| Crystal | Space group | Functional | Remark | Static k value |
|---|---|---|---|---|
| SnPtO4 | I41md | DFT-PBEsol | doubtful | 13.5 |